First-principles data

formula; space group; case; method; remark; result
VCu₂; No. 63; -; r2SCAN; without LO-TO splitting; highest-frequency Γ mode without LO–TO splitting 286 cm-1
AgNiP; No. 216; on the lattice of CuNiP; PBEsol+DMFT; -; "largest paramagnetic-state d-shell local moment at long times 0.061 μB; max. d-shell μ_inst 0.965 μB; ratio of the quasiparticle effective mass to the band mass 1.196"
zinc blende magnesium selenide; -; +0.75% biaxial strain in the (111) plane; PBEsol; without LO-TO splitting; highest-frequency Γ mode without LO–TO splitting 268 cm-1
CuScTe2; R3m; -; PBEsol; without LO-TO splitting; highest-frequency Γ mode without LO–TO splitting 288 cm-1